DFT results

B1 ScN (001), film thickness 9.0 Å
functional: PET-MAD-S 1.6 (machine-learned potential)
γ_surf: 1.5 J m-2

Al2NiCo (100) [Pmma], film thickness 6.1 Å
functional: PET-OMat-S (machine-learned potential)
γ_surf: 1.7 J m-2

CuMg (110) [P4mm], film thickness 6.6 Å
functional: r²SCAN
remark: doubtful: it includes the strain energy of another functional's geometry
γ_surf: 1.1 J m-2

NbTaN (100) [P4/nmm], film thickness 7.8 Å
functional: MACE-MPA-0 (machine-learned potential)
γ_surf: 2.1 J m-2

VCo2Sn [Fm-3m], (110) surface, 4.2 Å film
functional: GGA-PBEsol
γ_surf: 1.5 J m-2

heazlewoodite (Ni3S2), (0001)-oriented surface, film thickness 4.7 Å
functional: GGA-PBEsol
γ_surf: 1.5 J m-2

TaHfSi (010) [Ima2], film thickness 9.5 Å
functional: SevenNet-l3i5 (machine-learned potential)
γ_surf: 2.4 J m-2

zinc-blende MgSe (110) [F-43m], film thickness 4.2 Å
functional: GGA-PBEsol
γ_surf: 0.4 J m-2